First-principles data

crystal; symmetry; system; theory; remark; work function φ [eV]
La2Ni2Sn(100); P4/mbm; 7.5-Å-thick slab; r²SCAN; -; 2.47
Rh4InSn6(001); I-42m; 4.8-Å-thick slab; HISS; -; 4.78
NiAu2CuSn2(010); Immm; 8.3-Å-thick slab; r²SCAN; -; 4.58
Cr4Al; -; (110) slab, roughly 9 Å in thickness, a {310} face of the cubic parent, outermost chromium substituted with vanadium; HISS; -; 3.86
YbAl2Ge2(0001); P-3m1; 6.7-Å-thick slab; r²SCAN; -; 4.12
ordered GaTe0.375Se0.625; -; substitutional As on the Se site (AsSe) (site 1 of 5) in a sheet, with 20% arsenic; revTPSS; doubtful; 5.29
Ca2RuZn6(0001); P-3m1; 5.8-Å-thick slab; DFT-LDA; -; 3.50
NbMo2; P-3m1; (10-10) surface, 7.8 Å film; GGA-PBEsol; -; 4.03
AgCuS6; C2/m; nanosheet, 2 monolayers; TM; -; 5.00
TaWS3Se; Cm; nanosheet, 2 monolayers; vdW-DF-cx; doubtful; 5.91
Ti2NiAl(100); I4/mmm; 6.2-Å-thick slab; r²SCAN; -; 4.17
Ti2Ru(100); I4/mmm; 4.6-Å-thick slab; GGA-PBEsol; -; 3.87
ZrSnTe4; P2/m; nanosheet, 1-layer; r²SCAN+D3(BJ)-ATM; -; 5.43
Sr2Pt2InSn3; Cm; (010) surface, 4.4 Å film; HSE; -; 3.83
YRu4P2; P42/mnm; (001) surface, 9.4 Å film; HSE; -; 4.22
rocksalt chromium nitride(001); Fm-3m; 18.2-Å-thick slab; HSE; "not the ground state; doubtful: this k-mesh is coarse for a metal"; 4.14
RhCo2Ni(110); P4mm; 3.6-Å-thick slab; HSE; -; 4.22
Mn2CoZn; -; (110) slab, roughly 8 angstroms thick; HSE12s; doubtful; 4.18
IrGeSe(100); P21; 11.2-Å-thick slab; rev-vdW-DF2; doubtful; 5.18
VMnAl2; -; (110) slab, thickness ~12 Å, Si replacing the outermost Al atoms; r²SCAN; doubtful; 4.28
HfTa2SnSe8; P2/m; sheet, 1 layer; rVV10; -; 5.42
HfPd2Cu; Pmmn; (100) surface, 4.5 Å film; HSE; -; 4.50
D023 MgAg3; I4/mmm; (100) surface, 4.1 Å film; GGA-PBEsol; doubtful; 4.26
BaMgAu2Al2; P-3m1; (11-20) surface, 6.7 Å film; mBEEF; -; 3.77